When GeO2 (amorphous, vitreous) is measured, the Young's modulus is 45 GPa (77 K). When GeO2 (rutile structure, P42/mnm) is measured, the shear modulus is 150.8 GPa (298 K, isotropic average). RPBE gives α-cristobalite germanium dioxide a shear modulus (Hill average) of 22.58 GPa, a Young's modulus (Hill average) of 51.89 GPa, an elastic constant C11 of 47.67 GPa, an elastic constant C12 of 8.59 GPa, an elastic constant C13 of 16.35 GPa and an elastic constant C33 of 44.06 GPa.

PET-OMat-S (machine-learned potential) gives HfZr2VN4 (space group Pmm2) a shear modulus (Hill average) of 119.1 GPa, a Young's modulus (Hill average) of 305.5 GPa, a Poisson's ratio (Hill average) of 0.282, a longitudinal speed of sound in a polycrystal of 6.772 km/s, a transverse speed of sound in a polycrystal of 3.730 km/s and an elastic Debye temperature of 550.8 K.

PET-OMat-S (machine-learned potential) gives CoZnCr4O8 (space group F-43m) a shear modulus (Hill average) of 81.15 GPa, a Young's modulus (Hill average) of 210.1 GPa, an elastic constant C11 of 253.1 GPa, an elastic constant C12 of 129.4 GPa, an elastic constant C44 of 97.30 GPa and a Poisson's ratio (Hill average) of 0.295.

PET-OMat-S+D3(BJ) (machine-learned potential) gives In2Ga3P5 (space group R3m) a shear modulus (Hill average) of 38.40 GPa, a Young's modulus (Hill average) of 97.99 GPa, an elastic constant C11 of 128.9 GPa, an elastic constant C12 of 45.86 GPa, an elastic constant C13 of 39.45 GPa and an elastic constant C33 of 149.6 GPa.

PET-OMat-S (machine-learned potential) predicts that CdMnSSe (space group Cm) (remark: doubtful) has a shear modulus (Hill average) of 13.99 GPa, a Young's modulus (Hill average) of 38.39 GPa, a Poisson's ratio (Hill average) of 0.372, a longitudinal speed of sound in a polycrystal of 3.931 km/s, a transverse speed of sound in a polycrystal of 1.772 km/s and an elastic Debye temperature of 201.0 K.

DFT-PBEsol predicts that rock-salt CsH (space group Fm-3m) has a shear modulus (Hill average) of 7.54 GPa, a Young's modulus (Hill average) of 18.17 GPa, an elastic constant C11 of 26.50 GPa, an elastic constant C12 of 2.12 GPa and an elastic constant C44 of 5.41 GPa.

PET-OMat-S (machine-learned potential) predicts that In3PAs2 (space group Imm2) has a shear modulus (Hill average) of 27.67 GPa and a Young's modulus (Hill average) of 70.30 GPa.

PET-OMat-S+D3(BJ) (machine-learned potential) predicts that PbSnI6 (space group R3) has a shear modulus (Hill average) of 5.97 GPa, a Young's modulus (Hill average) of 15.37 GPa, an elastic constant C11 of 21.77 GPa, an elastic constant C12 of 8.13 GPa, an elastic constant C13 of 7.39 GPa and an elastic constant C33 of 19.15 GPa.

PET-OMAD-S (machine-learned potential) gives Li2IrZn (space group F-43m) a shear modulus (Hill average) of 28.96 GPa, a Young's modulus (Hill average) of 78.99 GPa, an elastic constant C11 of 106.7 GPa, an elastic constant C12 of 91.79 GPa, an elastic constant C44 of 65.12 GPa and a Poisson's ratio (Hill average) of 0.364.

DFT-r2SCAN gives CdZnS2 (space group P-4m2) (fixed CdZnSe2 cell) a shear modulus (Hill average) of 24.17 GPa, a Young's modulus (Hill average) of 58.91 GPa, an elastic constant C11 of 70.59 GPa, an elastic constant C12 of 8.66 GPa and an elastic constant C13 of 24.00 GPa.

PET-OMAD-S+D3(BJ) (machine-learned potential) predicts that In2GaSb2As (space group Imm2) has a shear modulus (Hill average) of 21.85 GPa, a Young's modulus (Hill average) of 57.46 GPa, a Poisson's ratio (Hill average) of 0.315, a Vickers hardness (empirical estimate) of 3.300 GPa, a longitudinal speed of sound in a polycrystal of 3.715 km/s and a transverse speed of sound in a polycrystal of 1.932 km/s.

PET-OMAD-S (machine-learned potential) gives NaTlSb2S4 (space group C2/m) a shear modulus (Hill average) of 18.85 GPa, a Young's modulus (Hill average) of 48.56 GPa, a Poisson's ratio (Hill average) of 0.288, a longitudinal speed of sound in a polycrystal of 3.485 km/s, a transverse speed of sound in a polycrystal of 1.903 km/s and an elastic Debye temperature of 219.4 K.

MACE-MPA-0 (machine-learned potential) predicts that Ba3ZrHf2O9 (space group P4/mmm) has a shear modulus (Hill average) of 92.83 GPa, a Young's modulus (Hill average) of 232.4 GPa, an elastic constant C11 of 296.4 GPa, an elastic constant C12 of 86.30 GPa, an elastic constant C13 of 85.83 GPa and an elastic constant C33 of 295.8 GPa.

DFT-PBE gives ScAlN2 (space group P4/mmm) (fixed ScGaN2 cell) a shear modulus (Hill average) of 136.0 GPa, a Young's modulus (Hill average) of 319.8 GPa, an elastic constant C11 of 389.4 GPa, an elastic constant C12 of 2.84 GPa and an elastic constant C13 of 108.6 GPa.

MACE-MPA-0 (machine-learned potential) predicts that Zn2SeTe (space group P2) has a shear modulus (Hill average) of 26.63 GPa and a Young's modulus (Hill average) of 69.34 GPa.

MACE-MPA-0+D3(BJ) (machine-learned potential) gives Cd4HgS5 (space group Cm) a shear modulus (Hill average) of 12.33 GPa and a Young's modulus (Hill average) of 34.48 GPa.